First-principles data

* rhombohedral RaPdCl6 (R-3m, #166): BEEF-vdW c13 13.80 GPa, c33 56.93 GPa, c44 10.48 GPa, Poisson's ratio ν_H in the Hill approximation 0.308, isotropic aggregate V_P 2.608 km s⁻¹, shear sound speed (polycrystalline) 1.373 km s⁻¹
* trigonal SrRh2O6 (P-31m, #162): PBEsol c13 58.21 GPa, c33 86.48 GPa, c44 36.05 GPa, maximum site-projected spin moment 0.177 μ_B, Poisson's ratio ν_H in the Hill approximation 0.328, isotropic aggregate V_P 5.211 km s⁻¹